Calculated properties

| crystal | space group | functional | theoretical band gap [eV] |
|---|---|---|---|
| ordered Sn0.125Si0.875 | Pmm2, No. 25 | DFT-HSE06 | 0.84 |